When Mg4Ga3 (P63/m) is calculated with r²SCAN, the interband ε2 (3 eV) is 6.2 and the interband ε2 (5 eV) is 1.4.

When Sr2Au2Sb (Immm) is calculated with r²SCAN+rVV10, the plasma frequency is 4.44 eV, the rms Fermi velocity is 7.17 ×10⁵ m/s, the resistivity times mean free path is 20.0 ×10⁻¹⁶ Ω m², the lowest plasma frequency is 2.96 eV, the highest plasma frequency is 5.61 eV and the resistivity times mean free path along best axis is 14.8 ×10⁻¹⁶ Ω m².